* LiSSeTl in C2: DFT-r2SCAN unit-cell parameter a 8.312 Å, length of lattice vector b 11.80 Å, cell length c 5.800 Å
* O₇V₂Y₂(110) surface in C2/m, 10.7 Å film: DFT-r2SCAN E_vac − E_CBM 2.75 eV
* Ga₃Nb₂Pt in P6₃/mmc: DFT-r2SCAN volume 15.5 Å3/atom
* C₂MoW in Imm2, Se replacing C (SeC) (next to 4 Mo and 2 W), 1 in 16: DFT-PBEsol energy of substitution 2.71 eV